{"formula": "Mn3Ga4", "sg": "C2/m", "case": "(101) surface", "xc": "DFT-r2SCAN", "WF [eV]": 4.39}
{"formula": "Cs6NaPb5Br18(0 1 0) surface", "sg": "P-1, #2", "xc": "r2SCAN+rVV10", "WF [eV]": 6.07}
{"formula": "ZrRuSb(1 1 0) surface", "sg": "F-43m, #216", "xc": "DFT-r2SCAN", "WF [eV]": 3.91}
{"formula": "Ti2TaNbC4", "sg": "I-4m2", "case": "(100) surface", "xc": "DFT-PBEsol", "WF [eV]": 3.76}